Calculated properties

Zn2AsBr (#156) by PBE+D3(BJ) → ΔE_f -0.23 eV/atom
InAgSi2O6 (#121) by DFT-r2SCAN → ΔE_f -1.93 eV/atom
Hg3SSeTe (#156) by PW91 (remark: doubtful: it includes the strain energy of another functional's geometry) → ΔE_f -0.13 eV/atom
WMoO4 (#187) by DFT-PBEsol (remark: doubtful: it includes the strain energy of another functional's geometry) → ΔE_f -2.03 eV/atom
HgZn4Te5 (I-4) by PET-OMat-S (machine-learned potential) → ΔE_f -0.41 eV/atom
Au2Br3 (R-3c) by PBE+D4 (remark: doubtful: it includes the strain energy of another functional's geometry) → ΔE_f -0.09 eV/atom
MnFe2CuGe2 (#156) by MACE-MPA-0 (machine-learned potential) → ΔE_f -0.04 eV/atom
Pb5HgSTe5 (#8) by DFT-PBE (remark: doubtful: it includes the strain energy of another functional's geometry) → ΔE_f -0.29 eV/atom
Co2NiPt3 (P-3m1) by TPSS (remark: doubtful: it includes the strain energy of another functional's geometry) → ΔE_f 0.05 eV/atom
V2SiGe (#47) by DFT (LDA) → ΔE_f -0.25 eV/atom
NbRe3 (P4/mmm) by DFT-PBE (remark: doubtful: it includes the strain energy of another functional's geometry) → ΔE_f 0.02 eV/atom
ScAlO3 (#74) by DFT-r2SCAN → ΔE_f -3.54 eV/atom
Li2InScO4 (#164) by DFT-PBEsol → ΔE_f -2.31 eV/atom
MgGa2H8 (#164) by DFT-PBEsol (remark: doubtful: it includes the strain energy of another functional's geometry) → ΔE_f -0.01 eV/atom
HgZnSe2 (#160) by r2SCAN+rVV10 (remark: doubtful: it includes the strain energy of another functional's geometry) → ΔE_f -0.47 eV/atom
Pb6S5Se (P-6m2) by DFT-PBEsol → ΔE_f -0.45 eV/atom
Tl5HgVO6 (#163) by PBE+U → ΔE_f -0.98 eV/atom
GaAlN2 (#156), P3m1 order with 33% unlike pairs by PET-OMat-S (machine-learned potential) → ΔE_f -0.99 eV/atom
BiSe (F-43m) by PET-OMAD-S (machine-learned potential) (remark: doubtful: it includes the strain energy of another functional's geometry) → ΔE_f 0.16 eV/atom; vs experiment: BiSe (P-3m1): formation enthalpy = -46.1 kJ/mol, or -0.2389 eV/atom (298.15 K)
Li2PbGeS4 (#82) by SevenNet-0+D3(BJ) (machine-learned potential) → ΔE_f -0.85 eV/atom
Ti2W2CoCu3 (#107) by DFT-r2SCAN (remark: doubtful: it includes the strain energy of another functional's geometry) → ΔE_f 0.11 eV/atom
Cu2CdSnO4 (C2/m) by DFT-PBE → ΔE_f -1.01 eV/atom
KHg3O2 (#51) by PBE+D3(BJ) → ΔE_f -0.14 eV/atom
AuPdIn (#194) by DFT (LDA) (remark: doubtful: it includes the strain energy of another functional's geometry) → ΔE_f -0.36 eV/atom